HSE gives a (001) slab of Mn1 Ni5 Zn6 (Immm, No. 71) (5.6 Å slab) a magnetic moment per atom of 0.3 μ_B/atom.
LDA predicts that Fe1 Li1 Pt1 Ti1 (F$\bar{4}$3m, No. 216) has a magnetic moment per atom of 0.0 μ_B/atom.
r²SCAN gives a (11$\bar{2}$0) slab of Cr1 N2 (P$\bar{6}$m2, No. 187) (9.4 Å slab) (remark: doubtful) a magnetic moment per atom of 0.2 μ_B/atom.
MVS gives SmNbO4 (C2/c) a magnetic moment per atom of 0.8 μ_B/atom.
HISS predicts that a (001) slab of Mn1 O4 Ti1 (P2/c, No. 13) (9.7 Å slab) (remark: not the ground state) has a magnetic moment per atom of 0.5 μ_B/atom.
HSE predicts that a (100) slab of Co2 Ni5 Pd2 (C2/m, No. 12) (10.2 Å slab) has a magnetic moment per atom of 1.1 μ_B/atom.
HSE06+D3(BJ) predicts that Ir1 O6 Pt1 Sn1 (Cm, No. 8) (remark: doubtful: a missing or small moment may come from starting with too little spin, or none) has a magnetic moment per atom of 0.0 μ_B/atom.
r²SCAN gives a (10$\bar{1}$0) slab of Al3 Mn1 Si2 Y3 (P$\bar{6}$2m, No. 189) (5.9 Å slab) (remark: not the ground state) a magnetic moment per atom of 0.4 μ_B/atom.
WC gives Fe2 Ge1 O5 (Cmcm, No. 63) a magnetic moment per atom of 1.2 μ_B/atom.
HSE predicts that the (010) surface of CoNiCu4 (Cm) (7.4 Å film) has a magnetic moment per atom of 0.5 μ_B/atom.
HISS predicts that Fe1 Pt2 (I4$_1$/amd, No. 141) has a magnetic moment per atom of 1.3 μ_B/atom.
GGA-PBEsol gives Co2 Pt3 (I4/mmm, No. 139) a magnetic moment per atom of 1.0 μ_B/atom.
r2SCAN+rVV10 gives the (100) surface of Fe2ZnAl (I-4m2) (5.4 Å film) a magnetic moment per atom of 1.3 μ_B/atom.
HISS gives a (110) slab of Al5 Co4 Mn1 (P4/mmm, No. 123) (6.0 Å slab) a magnetic moment per atom of 0.9 μ_B/atom.
vdW-DF2 gives a (0001) slab of Fe6 Ge4 Sc1 (R$\bar{3}$m, No. 166) (13.1 Å slab) (remark: not the ground state) a magnetic moment per atom of 1.1 μ_B/atom.
r2SCAN+rVV10 predicts that a (100) slab of Mn1 Ru1 Sc1 Si2 (I$\bar{4}$m2, No. 119) (3.9 Å slab) has a magnetic moment per atom of 0.9 μ_B/atom.
HISS gives a thin film exposing the (001) face of As1 Mn1 Se1 (approximately 8 Å thick, indexed in the ordered unit cell, with P on the outermost As sites) a magnetic moment per atom of 0.9 μ_B/atom.
r²SCAN gives the (11-20) surface of CoPt2Ni (R-3m) (8.0 Å film) a magnetic moment per atom of 1.0 μ_B/atom.
GGA-PBEsol gives a (101) slab of Fe2 Mn1 Ni3 (P4/mmm, No. 123) (9.5 Å slab) a magnetic moment per atom of 1.5 μ_B/atom.
BEEF-vdW predicts that a thin film exposing the (100) face of Mn2 Pt5 Zn1 (around 8 Å thick, {110} surface in the parent cubic setting, substitutional Fe on the outermost Mn sites) has a magnetic moment per atom of 1.1 μ_B/atom.
r²SCAN gives the (100) surface of CsCo2P2 (I4/mmm) (12.7 Å film) a magnetic moment per atom of 0.1 μ_B/atom.
HSE predicts that a (111) slab of Eu1 Pd3 (Pm$\bar{3}$m, No. 221) (7.1 Å slab) has a magnetic moment per atom of 1.7 μ_B/atom.
r²SCAN gives a (100) slab of Fe1 Ir3 Ru1 (C2/m, No. 12) (9.7 Å slab) (remark: doubtful) a magnetic moment per atom of 0.5 μ_B/atom.
r²SCAN gives Ba2SmCu3O6 (P4/mmm) a magnetic moment per atom of 0.4 μ_B/atom.